compound & symmetry & case & theory & remark & result \\
\hline
ScFeC2 & P4/nmm & (100) facet, t_film = 8.3 Å & r2SCAN & - & D(E) averaged from about 0.2 eV below to about 0.2 eV above EF 0.281 states/eV per atom; spin polarization P close to the Fermi level 24.53 %; maximum local spin moment 2.850 μB \\
CrPtNi3 & C2/m & (010) surface, 7.2 Å film & r2SCAN & - & D(E) averaged from about 0.2 eV below to about 0.2 eV above EF 1.479 states/eV per atom \\
Nb3Ru & Cmcm & - & LDA & - & D(E) averaged from about 0.2 eV below to about 0.2 eV above EF 0.622 states/eV per atom \\
ZrTa2WC4 & I-4m2 & - & r2SCAN & - & D(E) averaged from about 0.2 eV below to about 0.2 eV above EF 0.334 states/eV per atom \\
TaPd2Cu & P4/mmm & (110) facet, t_film = 10.0 Å & r2SCAN & - & D(E) averaged from about 0.2 eV below to about 0.2 eV above EF 0.602 states/eV per atom \\
BaSbAs & P3m1 & (11-20) facet, t_film = 12.0 Å & rev-vdW-DF2 & - & D(E) averaged from about 0.2 eV below to about 0.2 eV above EF 0.355 states/eV per atom \\
LaRh2Zn5 & Immm & (010) facet, t_film = 11.2 Å & r2SCAN+D3(BJ) & doubtful & D(E) averaged from about 0.2 eV below to about 0.2 eV above EF 0.414 states/eV per atom \\
Mn2Fe & C2/m & (100) facet, t_film = 17.3 Å & BEEF-vdW & - & D(E) averaged from about 0.2 eV below to about 0.2 eV above EF 1.258 states/eV per atom \\
La5Ag4Cu & P4/mmm & (101) surface, 3.6 Å film & r2SCAN & - & D(E) averaged from about 0.2 eV below to about 0.2 eV above EF 1.341 states/eV per atom \\
Mn2Pd3 & I4/mmm & (001) facet, t_film = 15.5 Å & TM & not the ground state & D(E) averaged from about 0.2 eV below to about 0.2 eV above EF 0.444 states/eV per atom; spin polarization P close to the Fermi level -30.97 %; maximum local spin moment 3.978 μB \\
B2 AgCd & - & - & PBEsol & - & D(E) averaged from about 0.2 eV below to about 0.2 eV above EF 0.254 states/eV per atom; Fermi velocity averaged over the Fermi surface 15.13 10⁵ m/s \\
LaRhSiN & P4/nmm & - & LDA & - & D(E) averaged from about 0.2 eV below to about 0.2 eV above EF 0.373 states/eV per atom \\